Calculated properties

Task: estimate the RPBE at r2SCAN's lattice result for a nearest-neighbor Sr_Hf–N_O pair in monoclinic HfO2 (net charge -1, oxygen site of coordination number 3, defect symmetry C1).
Answer: bond length N-O (at the defect) 1.555 Å